Computed values

RPBE run on H diffusion along the Σ11 (113)[1-10] symmetric tilt grain boundary in fcc Al (remark: the same calculation in r2SCAN missed its lab check) finished: substitutional hydrogen energy relative to the most stable hydrogen state there = 0.41 eV, E(H_i) − E(most stable H state there) = 0.00 eV
r²SCAN run on H diffusion along the Σ3 (111)[1-10] symmetric tilt grain boundary in bcc Mo (remark: this method missed its lab check) finished: substitutional hydrogen energy relative to the most stable hydrogen state there = 1.03 eV, E(H_i) − E(most stable H state there) = 0.00 eV
r²SCAN run on intergranular diffusion of H along the Σ5 (310)[001] symmetrical tilt boundary in fcc Rh (remark: this method missed its lab check) finished: substitutional hydrogen energy relative to the most stable hydrogen state there = 1.18 eV, E(H_i) − E(most stable H state there) = 0.00 eV
GGA-PBEsol run on diffusion of H through the fcc Ag lattice (remark: the same calculation in r2SCAN missed its lab check) finished: substitutional hydrogen energy relative to the most stable hydrogen state there = 0.86 eV, E(H_i) − E(most stable H state there) = 0.00 eV